Calculated properties

[transition-state theory on rev-vdW-DF2//r²SCAN+rVV10] otherwise H-covered GaN(0001), strained by −1.5% in its plane, reaction NH2* + H* → NH3(g) (recombinative desorption) at two neighbouring top atoms (Ga-NH2 and Ga-H), H on three top atoms in four, 1.02 nm² cell (remark: r2SCAN+rVV10 missed its lab check on barriers; the products lie above the transition state; the surface rearranged as it relaxed): log10 of the rate constant of crossing the barrier in s⁻¹ (700 °C) = 6.2, log10 of the rate constant of crossing the barrier in s⁻¹ (900 °C) = 7.5, log10 of the rate constant of crossing the barrier in s⁻¹ (1100 °C) = 8.5
[optB88-vdW//rev-vdW-DF2] AlCl₂F adsorbate on Al-terminated γ-TiAl (110) (remark: the same calculation in rev-vdW-DF2 missed its lab check on binding energies): harmonic free energy of adsorption at 10 Pa (200 °C) = -0.81 eV, harmonic free energy of adsorption at 10 Pa (300 °C) = -0.54 eV, harmonic free energy of adsorption at 10 Pa (400 °C) = -0.29 eV
[one-shot HSE06 on r²SCAN+rVV10 orbitals and geometries] isolated slab with 6 metal-atom layers built from bulk antipolar Pbca ZrO₂ in the (100) orientation, hkl in the 10.1 × 5.3 × 5.1 Å cell setting, O → 2 F substitution at a coverage of 1 per 27 Å² on each surface (remark: not checked against measurements; the k-mesh can miss a band edge): electron affinity (from the bulk band edge, mean of both faces) = 4.18 eV
[r²SCAN+rVV10] a-Ta₂O₅ (4.7 OH/nm²), reaction C5H13O2Si* + H2 → C5H14O2Si + H* at a full inhibitor layer of trimethoxy(propyl)silane (bound by Si(nPr)(OMe)3 + H* → SiC5H13O2* + CH4O; 1.6 per nm²), lateral cell area: 1.27 nm² (remark: one patch of a glass that a learned potential made; the slab has a lower form): Si-H distance at the transition state (a bond that the reaction forms) = 1.73 Å, H-O distance at the transition state (a bond that the reaction forms) = 1.15 Å, H-H distance at the transition state (a bond that the reaction breaks) = 1.11 Å, Si-O distance at the transition state (a bond that the reaction breaks) = 1.77 Å, lower bound on the transition state's imaginary frequency = 1078 cm-1
[rev-vdW-DF2//r²SCAN+rVV10] methylated a-SiO₂ (SiOCH model) with 2.8 Si-CH₃ and 1.4 OH per nm², reaction [C2H3O2]* + Ru(acac)3 → acac* + [C2H3O2]Ru(acac)2 (Ru(acac)3 = tris(acetylacetonato)ruthenium) at a full inhibitor layer of acetic acid (bound by AcOH + OH* → C2H3O2* + H2O; 0.7 per nm²), lateral cell area: 1.45 nm² (remark: not checked against measurements; one patch of a glass that a learned potential made; the slab may have a lower form): reaction energy (from the separated reactants to the separated products) = 0.58 eV
[r²SCAN-D4/SMD//B3LYP-D4 with no outer waters] aqueous conversion of [Sb(C5H7O2)(OH)2] (seesaw, singlet, ligand bound by 2 carbonyl O) to [Sb(C5H8O2)(OH)3] (seesaw, singlet, ligand bound by 1 carbonyl O, protonated at carbonyl O), balanced by liquid water; ligand, in any protonation state: acetylacetonate (remark: not checked against measurements): standard Gibbs energy change at 25 °C = 11.6 kJ/mol
[DFT-HSE06] m-HfO₂, Ta_Hf, charge 0, spin 1/2, about C1 symmetry, nucleus: Ta with 7 O at 2.01 to 2.22 Å, part of the defect and with the most spin (remark: transition-metal guests' couplings missed their lab check; the orbital term is left out, and may be large; the isotropic part lacks core polarization; in a test radical the isotropic part was over 25% off the all-electron value): axial ¹⁸¹Ta hyperfine coupling b (A∥ = a + 2b) = 77.0 MHz
[RPBE//rev-vdW-DF2] loss of one H atom from adsorbed NH₂ to the Mo(111) surface, leaving NH* and H* (remark: not checked against measurements): reaction energy (each species adsorbed separately) = -0.03 eV
[rev-vdW-DF2//r²SCAN+rVV10] initially bare CoSi2(111), ending in a Si-Co-Si trilayer, after adsorbing 12.8 H per nm², lateral cell area of 1.10 nm²: work function = 4.82 eV, change in work function from the unmodified surface = -0.48 eV
[r²SCAN on HSE06 geometries] β-Ga₂O₃ [C2/m], nearest-neighbor C_O–C_O pair, charge: -1 e, spin: 1/2, sites: O (CN 3, avg. O–Ga 1.87 Å) and O (CN 3, avg. O–Ga 1.87 Å), point group: ~C_2h: net spin on all the C atoms = 0.55 electrons, net spin on all the Ga atoms = 0.27 electrons, net spin on all the O atoms = 0.17 electrons
[r²SCAN+rVV10] initially bare Cu(110), after adsorbing 22.3 O per nm², 0.72 nm² cell (remark: a rebuilt layer, which a real surface needn't reach; from a provisional projection; r2SCAN+rVV10's magnetism here may be an artefact): mean O-Cu ICOHP (added O bonded to 4 Cu, with at least one of those over 0.6 Å above it) = -2.15 eV, mean O-Cu bond order ICOBI (added O bonded to 4 Cu, with at least one of those over 0.6 Å above it) = 0.26
[DFT-PBEsol] Ge(110) with adsorbed H covering the rest of the surface, band of the twist of SiH2 bonded to C and Ge (mixed with the rock of CH3 bonded to Si; one mode per cell) at the reacting site after the step SiH3CH3(g) → SiH2CH3* + H* (at two bonded surface atoms (bare Ge and bare Ge)), lateral cell size 1.4 nm² (remark: not checked against measurements; the product may have lower forms): infrared intensity (per cell, field normal to the surface) = 0.3 km/mol
[DFT-r2SCAN] In-Ga-Zn oxide (amorphous, 1:3:2 metal atomic ratio), Ga atom (bonded to 5 O; 3.82 Å from the defect) at an O vacancy holding two H (charge +2; as one H on metal and a hydroxyl; the missing O was bonded to 2 Ga and 1 Zn; nearest metals Ga at 1.9 Å, Ga at 2.0 Å, Zn at 2.9 Å, Ga at 3.3 Å and Ga at 3.3 Å) (remark: not checked against measurements; a learned potential made the glass; without the cell's charged background, about 0.2 eV higher per unit of positive charge; with the core hole its sign may differ): initial-state Ga 1s binding-energy shift (relative to its element's mean in the defect-free film) = 0.14 eV, initial-state Ga 1s binding-energy shift (relative to the same atom without the defect) = 0.33 eV
[harmonic transition-state theory on RPBE//rev-vdW-DF2] surface reaction H₂O* + I* ⟶ HI* + OH* on the Al/Ni-terminated NiAl(110) slab: log10 of the forward rate constant in s⁻¹ (200 °C, per site at unit coverages) = 0.5, log10 of the forward rate constant in s⁻¹ (300 °C, per site at unit coverages) = 2.5, log10 of the forward rate constant in s⁻¹ (400 °C, per site at unit coverages) = 3.9, log10 of the backward rate constant in s⁻¹ (300 °C, per site at unit coverages) = 9.9
[r²SCAN with HSE06 band edges] tetragonal BaTiO₃ [P4mm], Ruᵢ (remark: the perfect host is probably unstable at 0 K; a lower state may be missing; a charge may not be stable): zero phonon line (hole capture at charge +2) = 1.98 eV, relaxation energy (hole capture at charge +2) = 0.95 eV, mean phonon energy (hole capture at charge +2) = 53 meV, lower bound on the Huang Rhys factor (hole capture at charge +2) = 17.9, classical barrier to nonradiative capture (hole capture at charge +2) = 0.28 eV, emission width at 300 K (hole capture at charge +2) = 0.60 eV
[r²SCAN+rVV10] tetragonal (P42/nmc) ZrO2 with Si on 6.25% of the cation sites, clamped to the polar phase's (001) plane at 0% biaxial strain, in its own lowest orientation, one quasi-random Zr30Si2O64 cell (remark: the tetragonal cell is distorted, and is tetragonal only on average): density = 5.860 g/cm³, effective polar phonon frequency = 243 cm-1
[LC-ωPBE-D3(BJ)/SMD//B3LYP-D4 with no outer waters] binding of C₂O₄²⁻ to [Al(C₂O₄)(H₂O)₄]⁺ in water to give [Al(C₂O₄)₂(H₂O)₂]⁻ and 2 H₂O, ligand, in any protonation state: oxalate (remark: the same calculation in ωB97M-V/SMD missed its lab check; the method's mean absolute error on like measurements is 8.8 log units): log10 of the binding constant at 25 °C = 20.7
[DFT-r2SCAN] Sb_i in amorphous SiO₂, total charge -1, E_F halfway between the band edges, sample mean over cells with the metal at each cell's lowest-energy site (remark: not checked against measurements; a learned potential made the glass): solution energy (against bulk Sb) = 4.43 eV, solution energy (against a free Sb atom) = 1.89 eV
[optB88-vdW//rev-vdW-DF2] AlClI/θ-CuAl₂(001) (Al-terminated) (remark: the same calculation in rev-vdW-DF2 missed its lab check): formation energy (against Al(s), HCl(g), HI(g) and H2(g)) = -3.48 eV
[DFT-r2SCAN] a-InGaZnO₄ at a low density of 5.24 g/cm³, O atom (bonded to 2 In and 2 Zn; 3.76 Å from the defect) at an O vacancy (charge +2; the missing O was bonded to 2 In and 1 Zn; nearest metals In at 2.0 Å, In at 2.1 Å, Zn at 2.3 Å, Ga at 3.1 Å and Zn at 3.2 Å) (remark: not checked against measurements; a learned potential made the glass; includes a lasting rearrangement of the glass; without the cell's charged background, about 0.2 eV higher per unit of positive charge; with the core hole its sign may differ): initial-state O 1s binding-energy shift (relative to its element's mean in the defect-free film) = 0.32 eV, initial-state O 1s binding-energy shift (relative to the same atom without the defect) = -0.24 eV
[DFT-PBEsol] AlN(101̄0) fully covered with Al–NH₂ and N–H groups (one adsorbate per top-layer Al or N), band of the wag of NH2 bonded to Al and Hf (mixed with the twist of NH2 bonded to Al and Hf; one mode per cell) at the reacting site after the step N-H* + Hf(NMe2)4 → N-Hf(NMe2)3* + HNMe2, lateral cell size 0.9 nm² (remark: not checked against measurements; the product may have lower forms): infrared intensity (per cell, field normal to the surface) = 84 km/mol
[r²SCAN ΔSCF] Si-I, nearest-neighbor N_Si–N_Si pair, charge 0, atom: Si with 1 N at 1.83 Å and 3 Si at 2.36 to 2.42 Å, 1.8 Å from the defect (remark: such values missed their lab check; one k-point can split like atoms by about 0.3 eV; the frozen core may make Si's shifts 10 to 20% too large; r2SCAN's shift here is over 25% off that measured for like bonds): core-level Si 2p binding-energy shift (relative to the perfect crystal) = 0.91 eV, initial-state part of the Si 2p shift (relative to the perfect crystal) = 0.81 eV, final-state (screening) part of the Si 2p shift (relative to the perfect crystal) = 0.10 eV
[r²SCAN+rVV10] H2 adsorbed on θ-TaN(0001), with a full layer of NH in the places of the next N, coverage 1.12 per nm², intact (remark: an idealized termination): deformation energy of the surface = 0.00 eV, deformation energy of the adsorbate = 0.00 eV, interaction energy of the deformed adsorbate and surface = -0.06 eV, nonlocal dispersion term of the adsorption energy = -0.04 eV, zero-point energy change on adsorption = 0.05 eV, highest harmonic wavenumber of the adsorbate = 4374 cm-1
[LAK + Landauer transport] Mo/TaN/Mo trilayer of bcc Mo(110) and approximately 15 Å of TaN quenched from the melt, 3 small samples computed, value for the lowest in energy, bottom layer written first and top layer last, close-packed atomic rows parallel (remark: the same calculation in r2SCAN missed its lab check on sharp joins of pure metals; a learned potential made the glass): specific resistance = 6.15 fΩ m², mean electron reflection probability = 87.3 %, Landauer conductance per area = 0.1419 ×10¹⁵ S/m²